DFT results

When W substituting for Hf in Ta2Hf2CN3 (P-6m2) (1 in 8) is calculated with SCAN (remark: doubtful: it includes the strain energy of another functional's geometry), the substitution energy is 3.80 eV.
When a neutral vacant Si site (next to 1 Ge and 3 Si) in ordered Ge0.125Si0.875 (P-43m, no. 215) (32-atom supercell, Ge-rich conditions) is calculated with PBE, the ΔE_f is 3.46 eV.